Calculated properties

When KRh2Te2 [I4/mmm] is calculated with r2SCAN, the net magnetic moment is 0.18 μB per atom.

We ran PBE on HfAl3C3 [P63/mmc] and found that its net magnetic moment is 0.00 μB per atom.

We ran optB86b-vdW on ZnBaSb2 [I4/mmm] and found that its net magnetic moment is 0.00 μB per atom.

When HfBa2P2S [P-3m1] is calculated with r2SCAN+rVV10, the net magnetic moment is 0.00 μB per atom.

We ran r2SCAN+rVV10 on TiRb3Cl4F2 [I4/mmm] and found that its net magnetic moment is 0.00 μB per atom.

We ran r2SCAN+rVV10 on La5Bi3 [P63/mcm] (remark: the magnetic order is undecided) and found that its net magnetic moment is 0.21 μB per atom.

We ran r2SCANh on SrLi2SiS4 [I-42m] and found that its net magnetic moment is 0.00 μB per atom.

When MnBaN2 [Cmce] is calculated with r2SCAN, the net magnetic moment is 0.00 μB per atom.

When CuSO4·H2O [P-1] is calculated with PBE, the net magnetic moment is 0.00 μB per atom.

When CdSiAs2 [P-4m2] is calculated with r2SCAN+rVV10, the net magnetic moment is 0.00 μB per atom.

When TiRbF5 [P21] is calculated with r2SCAN+U, the net magnetic moment is 0.00 μB per atom.

We ran PBE on CoNi3Be4 [P4/mmm] and found that its net magnetic moment is 0.00 μB per atom.